According to HSE06 (relaxed in HSE06), interstitial H in amorphous InGaZnO4 (168-atom sample no. 2, Fermi level at the conduction band minimum, against ½H2) (remark: a learned potential made the glass; not checked against measurements) has a lowest defect formation energy over all sites, charge state +1 of -0.86 eV, an E_form at the most stable site (q = -1, hydride only for q = -1) of 0.66 eV and a formation energy of a hydroxyl with two nearby trapped electrons at the most stable site in charge state -1 of 0.46 eV.